Calculated properties

1. trigonal Hg6STe5 (space group P3m1): LDA cell volume per atom 31.8 Å³ per atom
2. rhombohedral W3Ti2Si2C7 (space group R3m): PBEsol cell volume per atom 12.1 Å³ per atom